Computed values

Crystal  Symmetry  Functional  Computed DD-RSH-CAM direct–fundamental gap difference E_g,dir − E_g [eV]
Ag2ZnSiO4  Pc, No. 7  DD-RSH-CAM with spin-orbit coupling  0.10